Simulation summary

charge-compensated Al/Gd co-doped polar orthorhombic ZrO2 (Pca2_1) with Al on 6.25% and Gd on 6.25% of cation sites and vacancies on 3.12% of O sites (no applied stress, one quasirandom Zr28Al2Gd2O62 supercell, single-domain homogeneous reversal by way of the T phase (P4_2/nmc)) was studied in HSE06 on r2SCAN+rVV10 geometries (remark: not checked against measurements; a more distorted form of the stress-free polar phase is lower; the tetragonal structure is distorted; the reversed state isn't stable), where its kinetic barrier to reach the tetragonal polymorph equals 13.0 meV per formula unit.
charge-compensated Gd/Si co-doped polar orthorhombic Hf0.5Zr0.5O2 (Pca2_1) with Gd on 12.5% and Si on 6.25% of cation sites and vacancies on 3.12% of O sites (no applied stress, one quasirandom Hf13Zr13Gd4Si2O62 supercell, single-domain homogeneous reversal by way of the T phase (P4_2/nmc)) was studied in r2SCAN+rVV10 (remark: not checked against measurements; a more distorted form of the stress-free polar phase is lower; the tetragonal structure is distorted; the reversed state isn't stable), where its kinetic barrier to reach the tetragonal polymorph equals 2.6 meV per formula unit.
Within r2SCAN+rVV10, Sr-substituted polar orthorhombic ZrO2 with Sr on 9.38% of cation sites and 4.69% of the O sites vacant to compensate it (no applied stress, one quasirandom Zr29Sr3O61 supercell, single-domain homogeneous reversal by way of the T phase (P4_2/nmc)) (remark: not checked against measurements; the tetragonal structure is distorted; the reversed state isn't stable) is found to have a kinetic barrier to reach the tetragonal polymorph of 16.2 meV per formula unit.
Sb-substituted polar orthorhombic ZrO2 with Sb on 18.8% of cation sites and 4.69% of the O sites vacant to compensate it (no applied stress, one quasirandom Zr26Sb6O61 supercell, single-domain homogeneous reversal by way of the T phase (P4_2/nmc)) was studied in HSE06 on r2SCAN+rVV10 geometries (remark: not checked against measurements; the tetragonal structure is distorted; the reversed state isn't stable), where its kinetic barrier to reach the tetragonal polymorph equals 36.9 meV per formula unit.
Within r2SCAN+rVV10, Si-doped polar orthorhombic ZrO2 (Pca2₁) with Si on 6.25% of cation sites (no applied stress, one quasirandom Zr30Si2O64 supercell, single-domain homogeneous reversal by way of the T phase (P4_2/nmc)) (remark: not checked against measurements; the reversed state isn't stable) is found to have a kinetic barrier to reach the tetragonal polymorph of 6.7 meV per formula unit.
charge-compensated La/Ge co-doped polar orthorhombic HfO2 (Pca2_1) with La on 12.5% and Ge on 6.25% of cation sites and vacancies on 3.12% of O sites (no applied stress, one quasirandom Hf26La4Ge2O62 supercell, single-domain homogeneous reversal by way of the T phase (P4_2/nmc)) was studied in r2SCAN+rVV10 (remark: not checked against measurements; the polar phase is strongly distorted; the tetragonal structure is distorted; the reversed state isn't stable), where its kinetic barrier to reach the tetragonal polymorph equals 25.6 meV per formula unit.
Within r2SCAN+rVV10, charge-compensated La/Ce co-doped polar orthorhombic ZrO2 (Pca2_1) with La on 12.5% and Ce on 6.25% of cation sites and vacancies on 3.12% of O sites (no applied stress, one quasirandom Zr26La4Ce2O62 supercell, single-domain homogeneous reversal by way of the T phase (P4_2/nmc)) (remark: not checked against measurements; the polar phase is strongly distorted; the reversed state isn't stable) is found to have a kinetic barrier to reach the tetragonal polymorph of 4.7 meV per formula unit.
Within r2SCAN+rVV10, Pb-substituted polar orthorhombic ZrO2 with Pb on 6.25% of cation sites and 3.12% of the O sites vacant to compensate it (no applied stress, one quasirandom Zr30Pb2O62 supercell, single-domain homogeneous reversal by way of the T phase (P4_2/nmc)) (remark: not checked against measurements; the tetragonal structure is distorted; the reversed state isn't stable) is found to have a kinetic barrier to reach the tetragonal polymorph of 43.5 meV per formula unit.
Within HSE06 on r2SCAN+rVV10 geometries, Mg-substituted polar orthorhombic ZrO2 with Mg on 3.12% of cation sites and 1.56% of the O sites vacant to compensate it (+3% biaxially strained (111) film, disorder represented by a single Zr31MgO63 SQS, concerted polarization flip along the tetragonal pathway) (remark: not checked against measurements; the polar phase is strongly distorted; the tetragonal structure is distorted; the reversed state isn't stable) is found to have a kinetic barrier to reach the tetragonal polymorph of 10.7 meV per formula unit.
Nd-substituted polar orthorhombic ZrO2 with Nd on 12.5% of cation sites and 3.12% of the O sites vacant to compensate it (no applied stress, one quasirandom Zr28Nd4O62 supercell, single-domain homogeneous reversal by way of the T phase (P4_2/nmc)) was studied in r2SCAN+rVV10 (remark: not checked against measurements; the polar phase is strongly distorted; the tetragonal structure is distorted; the reversed state isn't stable), where its kinetic barrier to reach the tetragonal polymorph equals 5.5 meV per formula unit.
charge-compensated Gd/Ti co-doped polar orthorhombic HfO2 (Pca2_1) with Gd on 12.5% and Ti on 6.25% of cation sites and vacancies on 3.12% of O sites (no applied stress, one quasirandom Hf26Gd4Ti2O62 supercell, single-domain homogeneous reversal by way of the T phase (P4_2/nmc)) was studied in HSE06 on r2SCAN+rVV10 geometries (remark: not checked against measurements; the polar phase is strongly distorted; the tetragonal structure is distorted; the reversed state isn't stable), where its kinetic barrier to reach the tetragonal polymorph equals 39.4 meV per formula unit.